Simulation summary

According to r2SCAN meta-GGA, rhombohedral Mg₂Ni₃Rh (R-3m) has an average QTAIM charge of Mg of 1.61 e, an average QTAIM charge of Ni of -0.60 e and an average QTAIM charge of Rh of -1.43 e.
According to r2SCAN meta-GGA, tetragonal AgMg₂Rh (P4/mmm) has an average QTAIM charge of Mg of 1.57 e, an average QTAIM charge of Rh of -1.89 e and an average QTAIM charge of Ag of -1.26 e.
At the r2SCAN meta-GGA level, Ni12Al3As (P4/mmm) shows an average QTAIM charge of Ni of -0.50 e, an average QTAIM charge of Al of 2.05 e and an average QTAIM charge of As of -0.16 e.
At the r2SCAN meta-GGA level, tetragonal FLiN₈Si₄Sr₄ (P4nc) shows an average QTAIM charge of Li of 0.87 e, an average QTAIM charge of Sr of 1.53 e, an average QTAIM charge of Si of 3.19 e, an average QTAIM charge of N of -2.36 e and an average QTAIM charge of F of -0.88 e.
At the r2SCAN+U level, trigonal IrMnO₆Sc (P-31c) shows an average QTAIM charge of Mn of 2.00 e, an average QTAIM charge of Sc of 2.08 e, an average QTAIM charge of Ir of 2.05 e and an average QTAIM charge of O of -1.02 e.
At the r2SCAN meta-GGA level, hexagonal Ag₃Sc₅ (P6₃/mcm) shows an average QTAIM charge of Sc of 1.26 e and an average QTAIM charge of Ag of -2.10 e.
According to r2SCAN+U, monoclinic Ba₃Np₂O₉Sc (Cm) has an average QTAIM charge of Ba of 1.59 e, an average QTAIM charge of Sc of 2.10 e, an average QTAIM charge of Np of 2.54 e and an average QTAIM charge of O of -1.33 e.
According to r2SCAN meta-GGA, SrIr2Ga2 (Fddd) has an average QTAIM charge of Sr of 1.46 e, an average QTAIM charge of Ir of -1.14 e and an average QTAIM charge of Ga of 0.41 e.
At the r2SCAN meta-GGA level, tetragonal As₃La₂Rh₄Sn (P-4m2) shows an average QTAIM charge of La of 1.59 e, an average QTAIM charge of Rh of -0.61 e, an average QTAIM charge of Sn of 0.45 e and an average QTAIM charge of As of -0.39 e.
According to r2SCAN meta-GGA, tetragonal AlRu₅Ti₄ (P4/mmm) has an average QTAIM charge of Ti of 1.45 e, an average QTAIM charge of Ru of -1.54 e and an average QTAIM charge of Al of 1.89 e.
At the r2SCAN meta-GGA level, orthorhombic PtSi (Cmcm) shows an average QTAIM charge of Pt of -1.45 e and an average QTAIM charge of Si of 1.45 e.
According to r2SCAN meta-GGA, orthorhombic CaZn₄ (Cmcm) has an average QTAIM charge of Ca of 1.41 e and an average QTAIM charge of Zn of -0.35 e.